Computed values

At the DFT (LDA) level, a 2D form of MoNbS₄ (Cm) (layer count 1) shows an energy of formation of -1.10 eV per atom. According to DFT-PBEsol, GeNbPt (P2₁/m) has an energy of formation of -0.58 eV per atom. At the MS-PBEl level, Br₂CaHg (R3̄m) (remark: doubtful: it includes the strain energy of another functional's geometry) shows an energy of formation of -1.54 eV per atom. At the WC level, AgSr₈Zn (Cmmm) shows an energy of formation of -0.04 eV per atom.